First-principles data

the aqueous cleavage of the Sb-O bond of Sb(OH)2-OSb(OH)2 (a cluster model of the native oxide of a III-V compound of Sb) by water, 3 further explicit waters, in pure water, associative path by r2SCAN-D4/SMD//B3LYP-D4 (remark: this method missed its lab check) -> Gibbs energy of the reactant complex relative to the separated reactants (25 °C) 7.7 kJ/mol, Gibbs energy of the first transition state relative to the separated reactants (Sb-O forms, 25 °C) 15.7 kJ/mol, Gibbs energy of the first intermediate relative to the separated reactants (adduct, 25 °C) 9.4 kJ/mol, Gibbs energy of the second intermediate relative to the separated reactants (adduct, 25 °C) 51.2 kJ/mol, Gibbs energy of the third transition state relative to the separated reactants (2 H transfers, 25 °C) 51.0 kJ/mol, Gibbs energy of the third intermediate relative to the separated reactants (adduct, 25 °C) 14.3 kJ/mol
wet-etch step in which aqueous HF cleaves the Ge-H bond of SiGe (modeled as the cluster Ge(SiH3)2(OH)-H), 3 added explicit waters, c(etchant) = 1 mol/L, along the associative path by PBE0-D3(BJ)/SMD//B3LYP-D4 (remark: this method missed its lab check) -> Gibbs energy of the reactant complex relative to the separated reactants (25 °C) 13.4 kJ/mol, Gibbs energy of the first transition state relative to the separated reactants (Ge-F forms and 4 H transfers, 25 °C) 63.2 kJ/mol, Gibbs energy of the intermediate relative to the separated reactants (adduct, 25 °C) 15.5 kJ/mol, Gibbs energy of the second transition state relative to the separated reactants (Ge-H breaks and 4 H transfers, 25 °C) 117.6 kJ/mol, Gibbs energy of the product complex relative to the separated reactants (25 °C) 5.7 kJ/mol